Calculated properties

formula & space group & system & theory & remark & result \\
\hline
MnCo2InN & P4/mmm, No. 123 & +1.6% uniaxial strain along [001], other dimensions held & DFT-r2SCAN & doubtful & E(ε) − E(0) 3.281 meV/atom; tension-positive uniaxial stress 5.465 GPa \\
Zn2GeSiAs4 & P1 & - & PET-OMat-S (machine-learned potential) & - & ΔE_f -0.13 eV/atom \\